crystal	symmetry	case	functional	Seebeck coefficient (1e+18 cm⁻³ doping, 300 K) [μV K⁻¹]	Seebeck coefficient (1e+19 cm⁻³ doping, 300 K) [μV K⁻¹]	Seebeck coefficient (1e+20 cm⁻³ doping, 300 K) [μV K⁻¹]	Seebeck coefficient (1e+21 cm⁻³ doping, 300 K) [μV K⁻¹]
2H-AlCuO2	-	hole carriers	HSE06 + SOC	836	637	439	240
TiZr3Ba4O12	I4mm	electron carriers	HSE06 + SOC	-537	-344	-179	-63